PBE0-D3(BJ) run on gas-phase reaction AlMe2(nPr) → AlMe2 + nPr (remark: not checked against measurements) finished: bond dissociation enthalpy at 298 K = 308.7 kJ/mol, reaction entropy at 298 K and 1 bar = 174 J/(mol K)
r²SCAN run on amorphous In-Zn oxide (In:Zn = 1:5), Zn atom (bonded to 4 O; 3.42 Å from the defect) at interstitial H (charge -1; as H on metal; nearest metals Zn at 1.6 Å, In at 2.1 Å, Zn at 2.6 Å, Zn at 3.2 Å and Zn at 3.2 Å) (remark: such values missed their lab check; a learned potential made the glass; usually not the lowest form at this charge) finished: quadrupole coupling C_Q of ⁶⁷Zn = 17.2 MHz, field-gradient asymmetry η = 0.88
rev-vdW-DF2 run on reaction Ru(tmm)(CO)3* → Ru(CH2C(CH)CH2)(CO)3* + H* on Ru(0001) precovered with 10.1 H per nm², 1.59 nm² cell, tmm: trimethylenemethane (remark: this method missed its lab check on clean surfaces' barriers; the search may have missed a lower arrangement of the layer) finished: energy of the transition state relative to the gas-phase reactant = -2.50 eV, energy of the transition state less that on the clean surface, both relative to the gas = 0.53 eV
CCSD(T)//ωB97X-D3(BJ) run on the gas-phase dissociation GaCl(NEtMe) → Ga(NEtMe) + Cl (remark: not checked against measurements) finished: bond dissociation energy at 0 K = 2.43 eV
PBEsol on r2SCAN geometries run on a vacancy of Ru in amorphous Ru70Ta30, mean over sites (remark: not checked against measurements; a learned potential made the glass; sites were chosen for an easy hop of the host's atom) finished: formation energy (against bulk Ru) = 1.97 eV
harmonic transition-state theory on optB88-vdW//rev-vdW-DF2 run on the reaction AlH3Cl* → AlH2Cl* + H* on Mo(110) (remark: the same calculation in rev-vdW-DF2 missed its lab check on barriers; the program warned about an electronic state; the barrier may be too low, as DFT didn't follow the whole path) finished: log10 of the backward rate constant in s⁻¹ (300 °C, per site at unit coverages) = 4.4
rev-vdW-DF2//r2SCAN+rVV10 run on α-AlF3(01-12) with an added AlF3 monomer, reaction Al* + 3 F* + CH3SH(g) → AlF2(SCH3)(g) + HF(g) at the added Al atom (originally bonded to 5 F), 1.92 nm² surface cell (remark: r2SCAN+rVV10 missed its lab check on which materials etch) finished: overall reaction energy per atom removed = 3.55 eV
binary-encounter-Bethe (BEB) theory on Hartree-Fock orbitals with an ωB97M-V threshold run on gaseous AlHI2, name: hydridodiiodoaluminium (remark: not checked against measurements) finished: total electron-impact ionization cross section at 70 eV = 13.3 Å², total electron-impact ionization cross section at 100 eV = 12.1 Å², total electron-impact ionization cross section at 200 eV = 8.66 Å², total electron-impact ionization cross section at 500 eV = 4.70 Å², total electron-impact ionization cross section at 1000 eV = 2.76 Å²
harmonic transition-state theory on rev-vdW-DF2 run on reaction Ti(CH3CH(CH3)O)2* → Ti(CH3CH(CH3)O)* + CH3CH(CH3)O* on Si-terminated C54-TiSi2(111) (remark: this method missed its lab check on barriers) finished: log10 of the forward rate constant in s⁻¹ (200 °C) = 9.4, log10 of the forward rate constant in s⁻¹ (300 °C) = 10.0, log10 of the forward rate constant in s⁻¹ (400 °C) = 10.4, log10 of the backward rate constant in s⁻¹ (300 °C, per site at unit coverages) = 10.2
ωB97X-D3(BJ) run on addition reaction MoO2Cl2 + SiH4 → Mo(SiH3O)(OH)Cl2 in the gas phase finished: Hirshfeld charge on the Mo in the first reactant = 0.89 e, H-Si distance (reacting bond in the second reactant) = 1.48 Å, H-Si Mayer bond order (reacting bond in the second reactant) = 0.96
B2GP-PLYP-D3(BJ)//ωB97X-D3(BJ) run on gas-phase dissociation B(vinyl)3 → B(vinyl)2 + C2H3 (remark: not checked against measurements; spin-contaminated) finished: bond dissociation energy at 0 K = 4.65 eV
LC-ωPBE-D3(BJ)/SMD//B3LYP-D4 run on formation of CH3COOH and Ge(OH)2(SiH3)(OSiH3) from CH3C(O)OOH and Ge(OH)2(SiH3)2 in aqueous solution, un-ionized molecules at 1 M in pure water, without explicit solvation (remark: checked against only a few measurements) finished: Gibbs energy of reaction at 25 °C = -454.0 kJ/mol
PBE0-D3(BJ)/SMD//B3LYP-D4 with no outer waters run on aqueous conversion of [Ge(HPO4)(OH)4]²⁻ (trigonal bipyramidal, singlet, ligand bound by 1 phosphoryl O, protonated at phosphoryl O) to [Ge(HPO4)(OH)4(H2O)]²⁻ (octahedral, singlet, ligand bound by 1 phosphoryl O, protonated at phosphoryl O), balanced by liquid water; ligand, in any protonation state: phosphate (remark: not checked against measurements) finished: standard Gibbs energy change at 25 °C = 28.9 kJ/mol
r²SCAN run on amorphous In-Ga-Zn oxide (In:Ga:Zn = 2:1:2), O atom (bonded to 2 In, 1 Ga and 1 Zn; 2.11 Å from the defect) at interstitial H (charge -1; as a hydroxyl; nearest metals Ga at 2.3 Å, In at 2.4 Å, Zn at 2.7 Å, In at 2.7 Å and Zn at 2.8 Å) (remark: not checked against measurements; a learned potential made the glass; it may ionize in a larger cell; metals trap two of the electrons, and in HSE06 such forms are almost never as stable as charge +1; without the cell's charged background, about 0.2 eV higher per unit of positive charge; with the core hole its sign may differ) finished: initial-state O 1s binding-energy shift (relative to its element's mean in the defect-free film) = -0.27 eV, initial-state O 1s binding-energy shift (relative to the same atom without the defect) = 0.04 eV
r2SCAN+rVV10 run on clean p(2×2)-reconstructed Ge(100) surface with asymmetric (buckled) dimers after uptake of 6.3 HCl/nm², 1.28 nm² surface cell (remark: a rebuilt layer, which a real surface needn't reach; this method missed its lab check on level shifts) finished: shift of the vacuum level from the unmodified surface (against the potential deep in the slab) = 0.98 eV
B2GP-PLYP-D3(BJ)//ωB97X-D3(BJ) run on gaseous SiPh(OMe)3, name: trimethoxy(phenyl)silane (remark: not checked against measurements) finished: vertical ionization energy = 9.16 eV, adiabatic ionization energy = 8.74 eV